DFT results

crystal	case	method	remark	result
In-Ga-Zn oxide (amorphous, 2:3:1 metal atomic ratio)	Ga atom (neighbours O at 1.87, 1.87 and 1.88 Å; H at 1.58 Å; nearest metal Ga at 3.04 Å; 1.58 Å from the defect) at an O vacancy holding one H (charge +1; as H on metal; the missing O was bonded to 2 Ga and 1 Zn; nearest metals Ga at 1.7 Å, Zn at 2.2 Å, Ga at 2.2 Å, Zn at 2.8 Å and Ga at 3.2 Å)	r2SCAN ΔSCF	not checked against measurements; a learned potential made the glass; includes a lasting rearrangement of the glass; without the cell's charged background, about 0.2 eV higher per unit of positive charge	Ga 2p BE shift vs. mean Ga BE of the defect-free film 0.20 eV
initially bare Au(100), after adsorbing 17.8 F per nm²	1.34 nm² cell	rev-vdW-DF2//r2SCAN+rVV10	a rebuilt layer, which a real surface needn't reach; r2SCAN+rVV10 missed its lab check on level shifts	work function 7.96 eV; work function shift with respect to the unmodified surface 2.65 eV